{"compound": "clausthalite (lead selenide)", "system": "(110) face, 4.4-Å-thick slab", "method": "r2SCAN", "remark": "doubtful: it includes the strain energy of another functional's geometry", "surface energy γ [J/m2]": 0.2}
{"compound": "(001)-oriented scheelite-type yttrium arsenate surface", "space_group": "I41/a", "system": "11.1-Å-thick slab", "method": "WC", "remark": "doubtful: it includes the strain energy of another functional's geometry", "surface energy γ [J/m2]": 0.8}
{"compound": "(100)-oriented D022 titanium trialuminide surface", "space_group": "I4/mmm", "system": "3.8-Å-thick slab", "method": "PBE", "remark": "doubtful: it includes the strain energy of another functional's geometry", "surface energy γ [J/m2]": 1.8}
{"compound": "(100)-oriented NiCo2Ir surface", "space_group": "P21/m", "system": "5.1-Å-thick slab", "method": "PET-OMat-S (machine-learned potential)", "surface energy γ [J/m2]": 2.5}
{"compound": "(100)-oriented Hf2CSi surface", "space_group": "Pmn21", "system": "6.4-Å-thick slab", "method": "PBEsol", "surface energy γ [J/m2]": 2.3}
{"compound": "titanium dioxide (TiO2)", "space_group": "Pnma", "system": "(001) face, 4.5-Å-thick slab", "method": "PBE", "surface energy γ [J/m2]": 0.7, "experimental value": "TiO2 (rutile, P42/mnm): mean surface energy = 2.2 J/m² (anhydrous surface)"}
{"compound": "(11-20)-oriented AlInSb2 surface", "space_group": "P3m1", "system": "6.8-Å-thick slab", "method": "PBE", "surface energy γ [J/m2]": 0.4}
{"compound": "(100)-oriented SnGeO4 surface", "space_group": "Cmmm", "system": "9.7-Å-thick slab", "method": "PBE", "remark": "doubtful: it includes the strain energy of another functional's geometry", "surface energy γ [J/m2]": 1.1}